First-principles data

| compound | symmetry | case | theory | net magnetic moment μ [μ_B/atom] |
|---|---|---|---|---|
| tetragonal MnNaCs₂ClF₅ | I4mm, #107 | - | DFT (PBEsol) | 0.4 |
| trigonal VTi₃S₃Se₅ | P3m1, #156 | [1-100] axis strained uniaxially by -1.5% | BEEF-vdW | 0.1 |